First-principles data

formula & case & theory & remark & isotropic ²⁹Si hyperfine coupling a [MHz] & axial ²⁹Si hyperfine coupling b (A∥ = a + 2b) [MHz] \\
\hline
4H-carborundum & Fe_{Si}, 4H polytype, charge +1, spin 3/2, on the hexagonal site of Si, about C3v symmetry, nucleus: Si with 4 C at 1.87 to 1.89 Å, 3.13 Å from the atom with the most spin, mean of 3 alike & r2SCAN on HSE06 geometries & the ground state is unsure; the isotropic part lacks core polarization & -12.2 & -1.29 \\